* the gas-phase dissociative electron attachment e⁻ + ZnH(OtBu) → Zn(OtBu) + H⁻: CCSD(T)//ωB97X-D3(BJ) (remark: not checked against measurements) thermochemical threshold at 0 K 2.74 eV
* the gas-phase dissociative electron attachment e⁻ + CrF4 → CrF3 + F⁻: CCSD(T)//ωB97X-D3(BJ) (remark: not checked against measurements; some of this molecule's thresholds have a large triples correction) thermochemical threshold at 0 K 0.45 eV
* gas-phase dissociative ionization e⁻ + Zr(NHMe)(OMe)3 → Zr(OMe)3 + NHMe⁺ (rearranged) + 2 e⁻: r2SCAN-D4//ωB97X-D3(BJ) (remark: not checked against measurements) thermochemical threshold at 0 K 9.82 eV
* the gas-phase dissociative ionization e⁻ + InCl(PH3) → In(PH3)⁺ + Cl + 2 e⁻: CCSD(T)//ωB97X-D3(BJ) (remark: not checked against measurements) thermochemical threshold at 0 K 9.65 eV
* gas-phase dissociative ionization e⁻ + CuCp(NH3) → Cu(NH3)⁺ + Cp + 2 e⁻: r2SCAN-D4//ωB97X-D3(BJ) (remark: not checked against measurements) thermochemical threshold at 0 K 9.24 eV
* the gas-phase dissociative electron attachment e⁻ + CH3CHFCH3 → CH3CHF + CH3⁻, parent molecule: 2-fluoropropane: PBE0-D3(BJ)//ωB97X-D3(BJ) (remark: not checked against measurements) thermochemical threshold at 0 K 3.82 eV
* gas-phase ion-pair formation e⁻ + InBr3(NCMe) → InBr3⁻ + MeCN⁺ + e⁻, NCMe: acetonitrile: B2GP-PLYP-D3(BJ)//ωB97X-D3(BJ) (remark: not checked against measurements) thermochemical threshold at 0 K 10.54 eV
* gas-phase dissociative ionization e⁻ + Si(NMe2)2(OH) → Si(NMe2)2 + OH⁺ + 2 e⁻: r2SCAN-D4//ωB97X-D3(BJ) (remark: not checked against measurements) thermochemical threshold at 0 K 16.60 eV
* dissociative ionization of gas-phase CH2FCH=CH2 by electron impact to give H⁺ + CH2FCHCH + 2e⁻, parent molecule: 3-fluoropropene: PBE0-D3(BJ)//ωB97X-D3(BJ) thermochemical threshold at 0 K 18.25 eV
* electron-induced heterolytic cleavage of gas-phase ScH into the Sc cation and the H anion: B2GP-PLYP-D3(BJ)//ωB97X-D3(BJ) (remark: not checked against measurements; a ground state's spin is unsure) thermochemical threshold at 0 K 8.08 eV
* reaction BH2(NCO)(g) + e⁻ → BH(NCO)⁻(g) + H(g): B2GP-PLYP-D3(BJ)//ωB97X-D3(BJ) (remark: not checked against measurements; a ground state's spin is unsure) thermochemical threshold at 0 K 3.77 eV
* gas-phase dissociative ionization e⁻ + SiMe3(CH2tBu) → SiMe2(CH2tBu)⁺ + CH3 + 2 e⁻: PBE0-D3(BJ)//ωB97X-D3(BJ) (remark: not checked against measurements) thermochemical threshold at 0 K 9.64 eV
* the gas-phase dissociative electron attachment e⁻ + SiCl3(NSi2H6) → SiCl3⁻ + NSi2H6: B2GP-PLYP-D3(BJ)//ωB97X-D3(BJ) (remark: not checked against measurements) thermochemical threshold at 0 K 2.18 eV
* gas-phase ion-pair formation e⁻ + SnMe3(OCH2CF3) → SnMe2(OCH2CF3)⁺ + CH3⁻ + e⁻: B2GP-PLYP-D3(BJ)//ωB97X-D3(BJ) (remark: not checked against measurements) thermochemical threshold at 0 K 9.48 eV
* gas-phase ion-pair formation e⁻ + EtSH → CH2CH2SH⁺ (rearranged) + H⁻ + e⁻, parent molecule: ethanethiol: CCSD(T)//ωB97X-D3(BJ) (remark: not checked against measurements) thermochemical threshold at 0 K 10.26 eV
* the gas-phase dissociative electron attachment e⁻ + SiMe3(CF3) → SiMe2(CF3)⁻ + CH3: ωB97M-V//ωB97X-D3(BJ) (remark: not checked against measurements) thermochemical threshold at 0 K 2.28 eV
* gas-phase dissociative electron attachment e⁻ + GaH2(NHtBu) → GaH(NHtBu) + H⁻: PBE0-D3(BJ)//ωB97X-D3(BJ) (remark: not checked against measurements) thermochemical threshold at 0 K 2.73 eV
* gas-phase dissociative ionization e⁻ + InMeI2 → InI2 + CH3⁺ + 2 e⁻: ωB97M-V//ωB97X-D3(BJ) (remark: not checked against measurements) thermochemical threshold at 0 K 12.28 eV
* the gas-phase dissociative electron attachment e⁻ + MeCHO → CH3CO⁻ + H, parent molecule: acetaldehyde: PBE0-D3(BJ)//ωB97X-D3(BJ) (remark: not checked against measurements) thermochemical threshold at 0 K 3.39 eV
* gas-phase dissociative ionization e⁻ + Ir(allyl)(CO) → Ir(CO) + allyl⁺ + 2 e⁻: ωB97M-V//ωB97X-D3(BJ) (remark: not checked against measurements) thermochemical threshold at 0 K 10.89 eV
* gas-phase dissociative ionization e⁻ + HfCp(OH)2 → Hf(OH)2 + Cp⁺ + 2 e⁻: ωB97M-V//ωB97X-D3(BJ) (remark: not checked against measurements) thermochemical threshold at 0 K 12.46 eV
* dipolar dissociation (DD) channel e⁻ + LuCl2 → Cl⁻ + [LuCl]⁺ + e⁻ (gas phase): r2SCAN-D4//ωB97X-D3(BJ) (remark: not checked against measurements) thermochemical threshold at 0 K 8.11 eV
* process SiH2(CO)(g) + e⁻ → SiH(CO)(g) + H⁺(g) + 2e⁻: CCSD(T)//ωB97X-D3(BJ) (remark: not checked against measurements) thermochemical threshold at 0 K 16.61 eV
* gas-phase dissociative electron attachment e⁻ + SnMeI → SnMe + I⁻: ωB97M-V//ωB97X-D3(BJ) (remark: not checked against measurements) thermochemical threshold at 0 K -0.22 eV
* process CH2CN(g) + e⁻ → CH2C(g) + N⁺(g) + 2e⁻, parent molecule: cyanomethyl radical: B2GP-PLYP-D3(BJ)//ωB97X-D3(BJ) (remark: not checked against measurements) thermochemical threshold at 0 K 20.97 eV
* process AsO2Br(g) + e⁻ → AsO2(g) + Br⁺(g) + 2e⁻: B2GP-PLYP-D3(BJ)//ωB97X-D3(BJ) (remark: not checked against measurements) thermochemical threshold at 0 K 13.74 eV
* gas-phase dissociative ionization e⁻ + MeCHO → HCO⁺ + CH3 + 2 e⁻, parent molecule: acetaldehyde: PBE0-D3(BJ)//ωB97X-D3(BJ) thermochemical threshold at 0 K 11.96 eV
* gas-phase ion-pair formation e⁻ + GaMe2(NH2) → GaMe2⁺ + NH2⁻ + e⁻: CCSD(T)//ωB97X-D3(BJ) (remark: not checked against measurements) thermochemical threshold at 0 K 9.29 eV
* gas-phase dissociative electron attachment e⁻ + InF3(NCMe) → InF3⁻ + MeCN, NCMe: acetonitrile: ωB97M-V//ωB97X-D3(BJ) (remark: not checked against measurements) thermochemical threshold at 0 K -1.35 eV
* the gas-phase ion-pair formation e⁻ + Mo(CO)3(NH3) → Mo(CO)3⁻ + NH3⁺ + e⁻: ωB97M-V//ωB97X-D3(BJ) (remark: not checked against measurements) thermochemical threshold at 0 K 10.29 eV
* gas-phase electron-impact dissociative ionization TiH3Cl + e⁻ → TiH3⁺ (rearranged) + Cl + 2e⁻: PBE0-D3(BJ)//ωB97X-D3(BJ) (remark: not checked against measurements) thermochemical threshold at 0 K 11.44 eV
* process InHF(g) + e⁻ → InH(g) + F⁺(g) + 2e⁻: CCSD(T)//ωB97X-D3(BJ) (remark: not checked against measurements) thermochemical threshold at 0 K 20.88 eV